Simulation summary

Within BEEF-vdW on rescaled rev-vdW-DF2 geometries, a single I-for-Al substitution 2.5 Å under the mixed Al–Sc termination of Al3Sc(111) (remark: the same calculation in rev-vdW-DF2 missed its lab check on pure metals; metastable, as the impurity lies over 1 eV lower away from the site) is found to have a substitution energy (I taken from gaseous HI minus ½ H2, Al returned to solid Al) of 1.93 eV and a segregation energy (from the like site 4.9 Å deep, negative if this site is favored) of -0.44 eV.
Within HSE06-D3(BJ)//r2SCAN+rVV10, the reaction Al* + 3 F* + 3 CH3OH(g) → Al vacancy + Al(OCH3)3(g) + 3 HF(g) at a top Al atom (originally bonded to 2 O and 2 F) on amorphous Al2O3 surface with an F coverage of 7.2 nm⁻² (in-plane supercell area: 1.11 nm2) (remark: r2SCAN+rVV10 missed its lab check on which materials etch; one patch of a glass that a learned potential made; the surface is metastable, as it has a lower form) is found to have an overall reaction energy per atom removed of 4.68 eV.
Within LAK ΔSCF on r2SCAN geometries, a Hf atom (bonded to 5 O at 2.06 to 2.27 Å and 2 W at 3.37 to 3.47 Å; 2.0 Å into the orthorhombic Hf0.5Zr0.5O2 from the electrode's outer plane that the polarization points towards) in a stack of o-phase Hf0.5Zr0.5O2 with W(001) top and bottom electrodes (remark: atoms' shifts narrowly missed their lab check; one small model of the interface; a final state screened by an electron from the metal, up to 1 eV under the poorly screened one; the oxide's binding energies are probably too high) is found to have a difference of the Hf 4f binding energy from that of gaseous HfF4 (the solid's counted from the Fermi level, and the gas's from the vacuum level) of -9.55 eV.
Ti on Nb's site in ferroelectric LiNbO3 (space group R3c) was studied in G₀W₀@r2SCAN + r2SCAN relaxation energies (remark: less sure for a partly filled d or f shell; the host's gap is unsure; not converged with the cell's size; not checked against measurements), where its transition level above valence band (+3/+2) equals 1.24 eV.
An Ir_Ga center in monoclinic InGaZnO4 (space group P2/m, monoclinic) (ordered cation arrangement, net magnetization 1 μB (q = +1), 2 μB (q = 0)) was studied in r²SCAN (remark: such barriers missed their lab check, and real ones can be far lower), where its classical capture barrier from the configuration-coordinate curves (electron capture at charge +1) equals 0.10 eV and its classical capture barrier from the configuration-coordinate curves (hole capture at charge 0) equals 0.05 eV.
The reaction Ru(tmm)(CO)3 → Ru(tmm)(CO)2* + CO* (Ru(tmm)(CO)3 = tricarbonyl(trimethylenemethane)ruthenium) at a full inhibitor layer of acetylacetone (enol) (bound by Hacac → C5H7O2* + ½ H2; 3.4 per nm²) on clean TiN(100) (in-plane cell area 1.78 nm², pressure of the gas 10 Pa) was studied in transition-state theory on optB88-vdW//r2SCAN+rVV10 (remark: not checked against measurements; from a constrained structure, not a true saddle; its electronic state is in doubt; with estimated vibrations), where its Arrhenius activation energy of the reaction from the adsorbed state (250 °C) equals 3.31 eV and its log10 of the rate constant of the reaction from the adsorbed state in s⁻¹ (250 °C) equals -20.6.
The reaction Si-O + H2 → Si-H + H-O of one molecule with one Si-O bond in amorphous Si2N2O (at one 1.6 Å bond picked as typical, with the attacked Si bonded to 3 O and 1 N, and the leaving O to 2 Si at an angle of 145° to the bond, with the molecule beside it, before it reacts) was studied in r2SCAN+rVV10 (remark: a learned potential made the glass), where its distance from the attacked Si to the leaving O equals 1.60 Å, its distance from the attacked Si to the molecule's attacking H equals 3.22 Å, its distance from the molecule's attacking H to the transferred H equals 0.75 Å and its distance from the leaving O to the transferred H equals 3.16 Å.
Within HSE06 + Boltzmann transport with a constant mean free path, BaRh3Pb6 (space group Cmcm) (r2SCAN structure, axes c < a < b) (remark: not checked against measurements) is found to have a transverse orbital magnetoresistance Δρ/ρ (averaged over three axes, with field times mean free path at 100 T nm) of 4.7 %, a transverse orbital magnetoresistance Δρ/ρ (averaged over three axes, with field times mean free path at 1000 T nm) of 110 %, a longitudinal orbital magnetoresistance Δρ/ρ (averaged over three axes, with field times mean free path at 100 T nm) of 2.1 % and a longitudinal orbital magnetoresistance Δρ/ρ (averaged over three axes, with field times mean free path at 1000 T nm) of 22 %.